Calculated properties

* monoclinic W2MoS4Te2 [Cm, no. 8], isolated sheet, 2 layers: rev-vdW-DF2 (remark: doubtful) electron effective mass m* 0.72 m_e
* Ba2Sr2Ga12AlIn3 [I4mm]: GGA-PBEsol volume per atom 23.0 Å^3/atom